Calculated properties

Within LAK on r2SCAN geometries, a Ga atom (bonded to 5 O; 3.92 Å from the defect) at interstitial H (charge -1; as a hydroxyl; nearest metals Ga at 2.5 Å, Ga at 2.5 Å, Ga at 2.6 Å, Ga at 3.0 Å and Ga at 3.1 Å) in amorphous GaZnO_x (Ga/Zn = 2/1) (remark: such values missed their lab check; a learned potential made the glass; metals trap two of the electrons; includes a lasting rearrangement of the glass) is found to have a ⁷¹Ga C_Q of 10.9 MHz.
A Ga atom (with a share of the trapped electrons; neighbours O at 1.84 and 2.07 Å; nearest metal In at 2.75 Å; 0.8 Å from the defect) at an O vacancy with one H 2.7 Å away (charge -1; as H on metal; the missing O was bonded to 1 In and 2 Ga; the metals nearest to the vacant site are Ga at 0.8 Å, In at 2.3 Å, Ga at 2.8 Å, Ga at 3.2 Å and Ga at 3.5 Å) in amorphous InGaO_x (In/Ga = 1/2) was studied in HSE06 on r2SCAN geometries (remark: such values missed their lab check; a learned potential made the glass; metals trap two of the electrons, and in HSE06 such forms are almost never as stable as charge +1; the sign means little, as η is near 1), where its ⁷¹Ga C_Q equals -44.8 MHz and its quadrupolar asymmetry parameter ηQ equals 0.93.
A Ga atom (with a share of the trapped electrons; neighbours O at 1.88 and 1.92 Å; H at 1.84 Å; nearest metal In at 2.62 Å; 1.84 Å from the defect) at an O vacancy holding one H (charge -1; as H on metal; the missing O was bonded to 3 Ga; nearest metals Ga at 1.9 Å, Ga at 2.1 Å, Ga at 2.2 Å, Ga at 3.2 Å and Ga at 3.3 Å) in amorphous InGaO_x (In/Ga = 1/5) was studied in HSE06 on r2SCAN geometries (remark: such values missed their lab check; a learned potential made the glass; metals trap two of the electrons, and in HSE06 such forms are almost never as stable as charge +1; the sign means little, as η is near 1), where its ⁷¹Ga C_Q equals 24.8 MHz and its quadrupolar asymmetry parameter ηQ equals 0.99.
A Ga atom (bonded to 4 O at 1.79 to 1.89 Å) (the higher in coupling of 2 such) in amorphous GaZnO_x (Ga/Zn = 5/1) (pristine, quenched model 8) was studied in HSE06 on r2SCAN geometries (remark: such values missed their lab check; a learned potential made the glass), where its ⁷¹Ga C_Q equals 14.0 MHz.
A Ga atom (bonded to 5 O; 2.60 Å from the defect) at interstitial H (charge +1; as a hydroxyl; nearest metals Zn at 2.4 Å, Ga at 2.4 Å, Zn at 2.4 Å, Ga at 2.6 Å and Zn at 3.0 Å) in amorphous GaZnO_x (Ga/Zn = 1/1) was studied in HSE06 on r2SCAN geometries (remark: such values missed their lab check; a learned potential made the glass; the sign means little, as η is near 1), where its ⁷¹Ga C_Q equals -13.2 MHz.
Within LAK on r2SCAN geometries, a Ga atom (bonded to 4 O; 3.40 Å from the defect) at an O vacancy holding one H (charge -1; as H on metal; the missing O was bonded to 3 Ga; nearest metals Ga at 2.0 Å, Ga at 2.0 Å, Ga at 2.6 Å, Ga at 2.7 Å and Ga at 3.0 Å) in amorphous form of Ga2O3 (remark: such values missed their lab check; a learned potential made the glass; metals trap two of the electrons) is found to have a ⁷¹Ga C_Q of 11.9 MHz.